Simulation summary

AgMg2GaTe4 (#31) | r²SCAN+rVV10 | theoretical E_gap 1.81 eV